Formula, Space group, System, Theory, Remark, Result
H_i in amorphous Ga2O3, -, "structure 8, 180 atoms per cell, E_F = E_C, μ = ½E(H2)", HSE, a learned potential made the glass; not checked against measurements; includes a lasting rearrangement of the glass, lowest formation energy over all sites for a hydroxyl next to two trapped electrons at charge -1 0.34 eV
siloxane-bridged α-quartz SiO2(0001) with 2.8 HF/nm² adsorbed on the bare surface, -, "removal of one surface atom as H2O(g), A = 1.44 nm² per surface cell", rev-vdW-DF2//r2SCAN+rVV10, "not checked against measurements; a rebuilt layer, which a real surface needn't reach; an upper bound", "E_rem, lowest value among the sites found, any ligands sourced from the surface 1.69 eV"
half-monolayer (2×1) phase of O in triply coordinated sites on Mo(110), -, "reacted AsH3 (split into AsH (on Mo) and 2 × H (on Mo)), 0.89 nm⁻² coverage", r2SCAN on r2SCAN+rVV10 geometries, other products may be lower, work function after adsorption 5.22 eV
"toluene adsorbed on hydroxylated α-Al2O3(0001), with 15.3 bridging OH per nm²", -, "intact molecule, surface coverage 0.73 nm^-2", r2SCAN+rVV10, -, energy cost of deforming the surface to its adsorbed geometry 0.03 eV; deformation energy of the adsorbate 0.00 eV; interaction energy of the deformed adsorbate and surface -0.67 eV; non-local van der Waals contribution to the adsorption energy -0.39 eV
"monolayer of MoS2, then modified (S replaced by O: 0.7 per nm²)", -, "recoil ejection of O from the surface, momentum imparted along the outward normal to O lying 0.54 Å below the uppermost atom and held to the surface by 3 O-Mo bonds, 1.40 nm² surface cell at 0 K", RPBE on r2SCAN geometries, not checked against measurements, energy to remove a neutral O atom to infinity without relaxation 6.49 eV
hexagonal Si3N4, P63/m, "cleavage along a (10-10) plane decorated with H interstitials, β-Si3N4 structure, H areal density 9.06 nm⁻² (2 per primitive 2D cell), charge-neutral cell, cleaved at an interlayer spacing of 1.24 Å, both surfaces Si-terminated", r²SCAN, -, traction at a rigid opening displacement of 2.2 Å 1.41 GPa
bixbyite In2O3, -, "Fe_{In} defect, S6-symmetric In site, charge +2, 3 unpaired electrons", GGA-PBEsol, -, smallest eigenvalue of the on-site force-constant matrix of Fe 16.5 eV/Å²; intermediate principal on-site spring constant k_mid of iron 21.7 eV/Å²; on-site IFC of Fe (stiffest axis) 21.7 eV/Å²
rock-salt SnAs, Fm-3m, "averaged over orientations, single crystal with fully diffuse surfaces", RPBE + a Boltzmann size-effect model, not checked against measurements; its bulk resistivity comes from a calculation that missed its lab check; the phonons aren't converged, thin-film resistivity at 295 K and 5 nm thickness 21.9 micro-ohm cm; thin-film resistivity at 295 K and 10 nm thickness 16.5 micro-ohm cm; thin-film resistivity at 295 K and 20 nm thickness 13.8 micro-ohm cm; thin-film resistivity at 295 K and 50 nm thickness 12.3 micro-ohm cm
reaction Ni(Me-amd)* + H* → Ni* + HMe-amd* on Ni-terminated δ-Ni2Si(100) (axes b < a < c), -, "HMe-amd: N,N'-dimethylacetamidine, Me-amd: N,N'-dimethylacetamidinate", harmonic transition-state theory on rev-vdW-DF2, "this method missed its lab check on barriers; the saddle is only one stage's, and another may be higher; DFT didn't follow the whole path", "log10(k_f/s⁻¹) at 200 °C, per site at unit coverages 5.1; log10(k_f/s⁻¹) at 300 °C, per site at unit coverages 6.5; log10(k_f/s⁻¹) at 400 °C, per site at unit coverages 7.4; base-10 logarithm of the per-site reverse rate constant in s⁻¹ at 300 °C and unit coverages 8.0"
elementary step CH2CH* + * → C2H2* + H* on tetragonal MoSi2(112) with Si termination, -, -, rev-vdW-DF2, the surface itself rearranges, breaking C-H bond distance at the TS 1.40 Å; magnitude of the TS imaginary frequency with the slab atoms held fixed 948 cm-1; q_Bader(ads) at the TS -1.50 e; ΔE_ZPE‡ for the forward reaction -0.18 eV
α-AlF3(01-12) plus one AlF3 unit, -, "reaction Al* + 3 F* + 3 SiH4(g) → AlH3(g) + 3 SiH3F(g) at the added Al atom (originally bonded to 5 F), A = 1.92 nm² per surface cell", RPBE//r2SCAN+rVV10, r2SCAN+rVV10 missed its lab check on which materials etch, overall energy of reaction per atom etched 3.70 eV
Si(CH3)2 adsorbed on Cu(111), -, -, r2SCAN+rVV10//rev-vdW-DF2, the same calculation in rev-vdW-DF2 missed its lab check, "formation energy referenced to gas-phase CH4, SiH4 and H2 0.08 eV"
the reaction CHNH* → CH* + NH* on Ru(0001), -, -, rev-vdW-DF2, not checked against measurements, reaction energy with each species adsorbed separately -0.98 eV
Cu_5 on clean Ti-terminated TiN(111), -, "lowest-lying isomer found, unreacted with the support", RPBE, "the same calculation in r2SCAN+rVV10 missed its lab check; a larger cell may hold a lower, longer shape; the slab's magnetism may be an artefact", energy gain per atom on clustering of isolated adatoms (positive if clustering is favourable) 0.16 eV; E_form per atom (vs. bulk metal) -0.21 eV; mean adsorption energy per atom relative to free atoms (positive = exothermic) 3.25 eV; binding energy relative to separate adsorbed clusters of 3 and 2 atoms (positive if bound) 0.26 eV
substitutional Sb on the Ti site in amorphous Ti42C17N41, -, site-averaged, r²SCAN, a learned potential made the glass, "Bader effective charge of Sb, positive for electron loss 1.41 e; Bader volume of Sb 15.5 Å3; magnetic moment of Sb 0.0 μB; d_NN of Sb 2.06 Å"
B interstitial at the coincidence-lattice interface between Al3Sc(111) and Ti(0001), -, "A = 0.87 nm² per solute, coincidence lattice of 1:4 surface meshes, azimuthal rotation 0°, Ti strained by -1.6% and -1.6%", RPBE, "the same calculation in r2SCAN missed its lab check; an idealized interface, with no sites tried inside the Ti; a lower, rearranged form isn't counted; the conductor would break within itself first", "Rice-Wang change in work of separation per solute atom, solute on the Al3Sc fracture surface (negative if embrittling) 0.36 eV"
[1-10] symmetric tilt grain boundary Σ17(223) of body-centred cubic Ta, -, -, RPBE, the same calculation in r2SCAN missed its lab check; may depend on the cell's size, GBE (grain boundary energy) 1.103 J m⁻²
tellurium-doped germanium (Fd-3m) with a substitutional dopant concentration of 3.4×10²⁰ cm⁻³ (0.781 at.%), -, "regularly spaced neutral dopants, constrained to the pristine r2SCAN cell, no SO coupling, CBM assigned to the L point", r²SCAN, not checked against measurements; its carriers are neither clearly free nor bound, "energy of the Γ valley above the CBM (undoped) -0.062 eV; doping-induced change in the conduction valley offset E_Γ − E_c 0.024 eV; position of the conduction band's Δ minimum (k = 0.81 ΓX) with respect to E_c before doping 0.346 eV; doped-minus-undoped energy of the conduction valley at fraction 0.81 along Γ–X, each referenced to its own band edge -0.051 eV"
Ir(100) with N at the transition state for inward diffusion, -, "nitrogen coverage 1.7 nm⁻², connecting the most favorable sites on the surface and at most 2.15 Å beneath it", rev-vdW-DF2, "the real surface reconstructs, unlike this one", maximum displacement of the host atoms 0.81 Å; host deformation energy 2.78 eV
the reaction CH3CH* → CH3C* + H* on Co(0001), -, -, RPBE//rev-vdW-DF2, not checked against measurements, reaction energy with each species adsorbed separately -0.54 eV
hexagonal VSi2, P6222, Si_{i} defect, r²SCAN, not checked against measurements, "activation volume of migration in the basal plane -0.2 Å3; ν* (Vineyard), ⊥ c 25 THz; modulus of the saddle-point imaginary phonon frequency for migration perpendicular to the c axis 3.0 THz"
reaction of adsorbed NH3 with adsorbed Cl to form adsorbed NH2 and adsorbed HCl on the Si-terminated (111) facet of CoSi2, -, -, rev-vdW-DF2, -, breaking N-H bond distance at the TS 1.91 Å; forming H-Cl bond distance at the TS 1.33 Å; magnitude of the TS imaginary frequency with the slab atoms held fixed 111 cm-1; q_Bader(ads) at the TS -0.71 e; ΔE_ZPE‡ for the forward reaction -0.15 eV
a shorted capacitor of polar (Pca21) Hf0.5Zr0.5O2 (001) between W(110) electrodes, -, "8 cation planes thick, ordered alloy, bcc W strained to fit the film, abrupt single-domain model, polarization counted from cubic fluorite, with 1/6 O removed for each outermost cation at its top interface", r2SCAN+rVV10, not checked against measurements, difference in average electron barrier height of the two interfaces (polarization up minus down) -0.05 eV; up-polarity energy with respect to down polarity 0.09 J m⁻²; V_top for equally stable P↑ and P↓ states (first order) -0.07 V
D0a MoNi3, -, "upper face (111), I parallel to the (111) plane and ⊥ [10-1], single grain, diffuse surfaces (p = 0), lattice parameters with a less than b", r2SCAN + a Boltzmann size-effect model, not checked against measurements; its bulk resistivity comes from a calculation that missed its lab check, thin-film resistivity at 295 K and 5 nm thickness 29.6 micro-ohm cm; thin-film resistivity at 295 K and 10 nm thickness 25.5 micro-ohm cm; thin-film resistivity at 295 K and 20 nm thickness 23.2 micro-ohm cm